First-principles data

Eu2Mg (space group I4/mcm) by DFT-PBE → ΔH_f -0.03 eV/atom